Calculated properties

At the r²SCAN level, Al1 O8 Tl1 V2 [C2/m, #12] shows a C11 of 122 GPa, a C12 of 74.6 GPa, a C13 of 51.6 GPa, a C22 of 236 GPa, a C23 of 71.5 GPa and a C33 of 150 GPa.